Calculated properties

With PET-MAD-S 1.6 (machine-learned potential), we obtain for tetragonal CuAsN2 in I-42d a formation enthalpy of 0.37 eV atom⁻¹. With PET-MAD-S 1.6 (machine-learned potential), we obtain for Pt2AuAg in P2/m a formation enthalpy of -0.03 eV atom⁻¹. With DFT (PBEsol), we obtain for trigonal Sc2GaN3 in P-3m1 a formation enthalpy of -1.44 eV atom⁻¹. Calculations on rhombohedral ordered AlTe0.5Se0.5 in R3m with PBE+D3(BJ) yield a formation enthalpy of -0.44 eV atom⁻¹. With RPBE, we obtain for NaTl-type LiZn a formation enthalpy of -0.20 eV atom⁻¹. Calculations on cubic Y3TlZnP4 in P-43m with DFT (r2SCAN) yield a formation enthalpy of -0.96 eV atom⁻¹. With optB88-vdW, we obtain for monoclinic ordered WVGe1.5Si2.5 in Pm a formation enthalpy of -0.03 eV atom⁻¹. With DFT (PBEsol), we obtain for rhombohedral Mo2Pt in R32 a formation enthalpy of -0.14 eV atom⁻¹. Calculations on cubic hafnium(IV) selenide (HfSe2) in Fm-3m with LAK (remark: doubtful: it includes the strain energy of another functional's geometry) yield a formation enthalpy of -0.97 eV atom⁻¹. With DFT (PBE), we obtain for orthorhombic Cu3Ni3P4Cl4 in Imm2 a formation enthalpy of -0.16 eV atom⁻¹. Calculations on tetragonal LiPbP in P4_2/mmc with DFT (PBEsol) yield a formation enthalpy of -0.13 eV atom⁻¹. With SCAN, we obtain for zinc-blende indium(III) antimonide (remark: doubtful: it includes the strain energy of another functional's geometry) a formation enthalpy of -0.19 eV atom⁻¹. When it is measured, the formation enthalpy is -30.5 kJ/mol (cubic, 298 K). Calculations on orthorhombic MgHfB4 in Pmmm with SevenNet-0 (machine-learned potential) yield a formation enthalpy of -0.60 eV atom⁻¹. Calculations on rhombohedral Li2Co3VO8 in R-3m with DFT (PBEsol) yield a formation enthalpy of -1.71 eV atom⁻¹. With PET-OMAD-S (machine-learned potential), we obtain for hexagonal Sn3P4 in P6_3/m a formation enthalpy of 0.25 eV atom⁻¹. With DFT (PBE), we obtain for monoclinic ordered Ta0.5Nb0.5WO4 in Pm (remark: doubtful: it includes the strain energy of another functional's geometry) a formation enthalpy of -2.16 eV atom⁻¹. With vdW-DF-C09, we obtain for orthorhombic KLi2AuO2 in Imm2 (remark: doubtful: it relaxed to a cell whose proportions differ from the given one's by over 8%) a formation enthalpy of -1.14 eV atom⁻¹. With PBE+D4, we obtain for cubic ordered KIn0.5Ga0.5Cl3 in Fm-3m (remark: doubtful: it includes the strain energy of another functional's geometry) a formation enthalpy of -1.51 eV atom⁻¹. Calculations on hexagonal YNiAl in P-62m with SevenNet-l3i5 (machine-learned potential) yield a formation enthalpy of -0.62 eV atom⁻¹. With PBE+D3(BJ), we obtain for trigonal ordered MoS1.5Te0.5 in P3m1 a formation enthalpy of -0.79 eV atom⁻¹. With SevenNet-l3i5 (machine-learned potential), we obtain for 3C-barium ruthenium trioxide a formation enthalpy of -1.71 eV atom⁻¹. With PET-OMat-S (machine-learned potential), we obtain for hexagonal ordered Ta0.8Nb0.2N in P-6m2 a formation enthalpy of -1.19 eV atom⁻¹. With PET-OMat-S (machine-learned potential), we obtain for In4C3N in Pm-3m a formation enthalpy of 1.18 eV atom⁻¹. With DFT (PBEsol), we obtain for Ni4SiGe3 in Pm a formation enthalpy of -0.42 eV atom⁻¹.